When MoSBr (space group F-43m) is calculated with HSE06 with spin–orbit coupling, the undoped Seebeck coefficient with scattering by density of states (900 K) is -972 μV/K.
We ran r²SCAN on rhombohedral lithium niobite (space group No. 160) and found that its rms displacement at 298 K (Li, c) is 0.097 Å, its rms displacement at 298 K (Li, perpendicular to c) is 0.130 Å, its rms displacement at 298 K (Nb, c) is 0.053 Å, its rms displacement at 298 K (Nb, perpendicular to c) is 0.045 Å, its rms displacement at 298 K (O, c) is 0.066 Å and its rms displacement at 298 K (O, perpendicular to c) is 0.065 Å.